{"formula": "Al(CH3CH(CH2)CH3)2Cl* → Al(CH3CH(CH2)CH3)2* + Cl* on the Al-terminated Al3Ta(110) surface", "xc": "RPBE//rev-vdW-DF2", "remark": "this method puts whole depositions too far uphill; a pose with a barely broken bond is lower", "energy of reaction with all species adsorbed separately [eV]": 0.28}
{"formula": "α-phase Al2O3(0001) surface after hydroxylation, with an areal density of bridging OH of 15.3 nm⁻²", "case": "reaction OH* + aniline → NHPh* + H2O (surface group's replacement), cell cross-section 1.37 nm² parallel to the surface", "xc": "r2SCAN+rVV10", "remark": "not checked against measurements; the product isn't quite the equation's", "reaction energy ΔE, separated reactants → separated products [eV]": 2.72, "ΔE_rxn from the separated reactants to the adsorbed products, prior to desorption [eV]": 1.39, "energy of desorption of the gaseous product [eV]": 1.33}